DFT results

When a freestanding HfO2 membrane with (010) faces and 8 cation layers, derived from the antipolar orthorhombic Pbca polymorph (indices defined for lattice constants 10.0, 5.2, 5.0 Å, nothing adsorbed) is calculated with r2SCAN on r2SCAN+rVV10 geometries (remark: not checked against measurements), the surface energy (mean of both faces) is 1.95 J/m2, the energy relative to the bulk monoclinic (P21/c) phase is 427.2 meV per cation, the energy of the crystal that it was cut from relative to the bulk monoclinic (P21/c) phase is 44.1 meV per cation and the magnitude of the difference between its faces' vacuum levels is 0.00 eV. When a free-standing (011) film of 8 cation layers cut from monoclinic (P21/c) ZrO2 (with 3 HF taken up on each face per 38 Å² cell) is calculated with r2SCAN on r2SCAN+rVV10 geometries (remark: not checked against measurements), the surface energy (mean of both faces, relative to the crystal and free HF at 0 K) is -0.96 J/m2, the energy relative to the bulk monoclinic (P21/c) phase and free HF at 0 K is -285.0 meV per cation and the energy change from the bare film (per HF taken up, negative if favorable) is -2.014 eV. We ran r2SCAN+rVV10 on a freestanding (010)-oriented Hf0.5Zr0.5O2 thin film 8 cation layers thick, cut from the ferroelectric orthorhombic Pca2_1 phase (polar axis c, Hf and Zr in alternate planes, in-plane lattice relaxed, with areas as cut, bare) (remark: not checked against measurements) and found that its surface energy (mean of both faces) is 2.19 J/m2, its energy relative to the bulk monoclinic (P21/c) phase is 492.5 meV per cation, its energy of the crystal that it was cut from relative to the bulk monoclinic (P21/c) phase is 38.7 meV per cation and its magnitude of the difference between its faces' vacuum levels is 0.00 eV.